## CaAl2O4 (P21)
derived from HSE06, and from the study of self-trapping (r²SCAN, with the carrier's self-interaction removed), with any spin-orbit correction results
calculated band gap, with any spin-orbit shift, less the depth of the self-trapped hole's level: 3.45 eV

## Tl2GeF6 (P-3m1)
derived from HSE06, and from the study of self-trapping (r²SCAN, with the carrier's self-interaction removed), with any spin-orbit correction results
calculated band gap, with any spin-orbit shift, less the depth of the self-trapped hole's level: 2.53 eV